## InGaSe3, atomically thin sheet, +2% uniaxial strain in its plane, at right angles to a shortest lattice vector
GGA-PBE results
mean distance to the nearest neighbour: 2.526 Å
height between the outermost atoms: 6.507 Å
shortest distance from Ga to its first shell of neighbours: 2.362 Å
longest distance from Ga to its first shell of neighbours: 2.573 Å
transverse strain in the plane: -0.622 %

## orthorhombic MnCu7As4 (Amm2), on the lattice of MnCu7Sb4
GGA-PBE results
mean distance to the nearest neighbour: 2.616 Å
mean distance from the As site to its 9 nearest neighbours: 2.738 Å

## rhombohedral HfTiC (R3m), +1% biaxial strain in the (0001) plane, other dimensions held
GGA-PBE results
mean distance to the nearest neighbour: 2.187 Å
shortest distance from Hf to its first shell of neighbours: 2.280 Å
longest distance from Hf to its first shell of neighbours: 2.280 Å

## cubic cadmium telluride, on the lattice of HgTe
GGA-PBEsol results
mean distance to the nearest neighbour: 2.820 Å
mean distance from the Cd site to its 4 nearest neighbours: 2.820 Å

## trigonal CaCd2P2 (P-3m1), +1.6% uniaxial strain along [11-20], other dimensions held
GGA-PBEsol results
mean distance to the nearest neighbour: 2.679 Å
shortest distance from Cd to its first shell of neighbours: 2.608 Å
longest distance from Cd to its first shell of neighbours: 3.137 Å

## orthorhombic Ti2VWSi8 (C222), -3% biaxial strain in the (001) plane, other dimensions held
r²SCAN results
mean distance to the nearest neighbour: 2.436 Å
shortest distance from W to its first shell of neighbours: 2.511 Å
longest distance from W to its first shell of neighbours: 2.700 Å

## orthorhombic BaSi6N8 (Imm2), +3.6% shear strain between [001] and [010]
r²SCAN results
mean distance to the nearest neighbour: 1.784 Å
shortest distance from Si to its first shell of neighbours: 1.667 Å
longest distance from Si to its first shell of neighbours: 1.766 Å

## BaSrTi2O6 (Fm-3m), +3.38% shear strain between [001] and [110]
GGA-PBE results
mean distance to the nearest neighbour: 2.153 Å
shortest distance from O to its first shell of neighbours: 1.994 Å
longest distance from O to its first shell of neighbours: 1.995 Å